crystal  space group  case  functional  remark  result
RhZn13  C2/m  (001) slab, terminated by Zn over Zn and 2 Zn and, on the other side, terminated by Zn over 2 Zn  r²SCAN  -  average surface energy 0.98 J/m^2; mean direction-averaged surface stress (tensile positive) 1.1 N/m
Ca2P2Se6  P21/c  (011) slab, terminated by CaSe over Se, from the bulk band edges  HSE06  -  conduction band minimum below the vacuum level 2.91 eV
SrRhSi2  P21/m  (001) slab, terminated by Si over Sr  r²SCAN  -  outward displacement of the outermost Si atoms relative to the slab centre -0.49 angstrom
VP4  C2/c  (010) surface, ending in 2 P over 2 P and V, from the bulk band edges  HSE06  -  VBM depth below vacuum 5.28 eV
MgGa2SnAs4  I-42m  tin antisite on the gallium site (Sn_Ga)  HSE06  -  E(0/+) - E_VBM 1.17 eV; E_CBM - E(0/+) 0.00 eV
quartz-type BAsO4  P3121  arsenic antisite on the boron site (As_B)  r2SCAN with HSE06 band edges  further charges may be stable  ZPL (e⁻ capture at q = +2) 3.66 eV; Franck–Condon relaxation energy on electron trapping by the +2 charge state 1.74 eV; average vibrational quantum for electron capture by a centre of charge +2 64 meV; lower bound on the Huang–Rhys factor S for electron capture in charge state +2 27.1; classical NMP barrier (e⁻ capture, initial charge state +2) 0.53 eV; luminescence band maximum for radiative capture of an electron by the defect with charge +2 1.92 eV
Nb7P4  C2/m  (010) slab, terminated by Nb7P4 over Nb7P4  r²SCAN  -  half the trace of the surface stress tensor (tensile positive) 1.8 N/m
Zr3RuO  Cmcm  dilute Ga solute  r²SCAN  it replaces Ru; with a chemical potential of -1.31 eV for the replaced atom  enthalpy of dissolution of the solute from its elemental form -1.22 eV
Li3NbO4  I-43m  (310) surface, ending in LiO (out of Li3NbO4) over half a plane of Li4O4, Li2NbO3 (out of Li3NbO4) and Li2NbO3  r²SCAN  -  outward displacement of the outermost O atoms relative to the slab centre 0.00 angstrom; outward displacement of the outermost Li atoms relative to the slab centre -0.23 angstrom
LiScSiO4  Pnma  (010) slab, terminated by a half-occupied layer of Li over O, from the bulk band edges  HSE06  -  VBM depth below vacuum 8.04 eV
Ba2CaTeO6  Fm-3m  missing oxygen atom (v_O)  DD-RSH-CAM  further charges may be stable  E(+/2+) - E_VBM 3.34 eV; E_CBM - E(+/2+) 3.55 eV; E(0/+) - E_VBM 3.51 eV; E_CBM - E(0/+) 3.38 eV
CaMgP2O7  P-1  hydrogen interstitial defect (H_i)  r2SCAN with HSE06 band edges  -  E(-/+) - E_VBM 4.29 eV; E_CBM - E(-/+) 2.92 eV
Y3Au3Sb4  I-43d  (100) slab, terminated by a half-occupied layer of Y2Au2 over 2 Sb, from the bulk band edges  HSE06  -  VBM depth below vacuum 4.73 eV
As2Se2S  R3m  -  r2SCAN+rVV10  -  strain ε of the layer when freed from the bulk -0.3 %; bulk layer spacing d 9.24 angstrom; d_min (interlayer, atom to atom) 3.62 angstrom
C4H4CdN4O6  P21/c  (001) slab, terminated by H (out of HO) over H (out of HN), N, C, N, CH (out of CHO), C, H, C, C, H, C, CHO, N, O, C, N, HN, HO, O, N, Cd, O, 2 O, O, Cd, N, O, HO, HN, N, C, O, N and CHO, from the bulk band edges  r2SCAN+rVV10  -  VBM depth below vacuum 6.59 eV
wurtzite AlN  -  calcium–silicon complex (Ca_Al–Si_Al)  HSE06  -  E(+/2+) - E_VBM 0.04 eV; E_CBM - E(+/2+) 5.56 eV; E(0/+) - E_VBM 0.68 eV; E_CBM - E(0/+) 4.91 eV